{"compound": "MgRhPdZn", "space_group": "F-43m", "method": "LDA", "density of states within about 0.2 eV of the Fermi level [states/eV per atom]": 0.293, "mean Fermi velocity [10⁵ m/s]": 6.818, "shear modulus (Hill average) [GPa]": 73.40, "Young's modulus (Hill average) [GPa]": 191.8, "elastic constant C11 [GPa]": 230.5, "elastic constant C12 [GPa]": 132.8}
{"compound": "TaAu₆Al", "space_group": "P4/mmm, #123", "method": "r2SCAN", "lowest optical phonon at the zone centre (negative if imaginary) [cm⁻¹]": -46.05}
{"compound": "K₃Ag₃P₂", "space_group": "R3̄m, #166", "method": "MACE-MPA-0 (machine-learned potential)", "volume [Å³ per atom]": 27.3}
{"compound": "Mo₂AlC", "space_group": "R3̄m, #166", "method": "PET-OMat-S (machine-learned potential)", "formation energy [eV per atom]": -0.13}
{"compound": "LuNi₄Sn", "space_group": "Cmmm, #65", "method": "WC", "density of states within about 0.2 eV of the Fermi level [states/eV per atom]": 0.762}
{"compound": "Li₂Tl₂STe₃", "space_group": "C2, #5", "method": "PBEsol", "volume [Å³ per atom]": 30.4}
{"compound": "TaNi₅", "space_group": "Cmmm, #65", "system": "-2.25% (001) biaxial strain, out-of-plane dimension fixed", "method": "PET-OMat-S (machine-learned potential)", "lowest optical phonon at the zone centre (negative if imaginary) [cm⁻¹]": 154.7}
{"compound": "Sc2GaAlN4", "space_group": "P2/m", "system": "-1% uniaxial strain along [100]", "method": "B3PW91", "theoretical band gap [eV]": 2.57}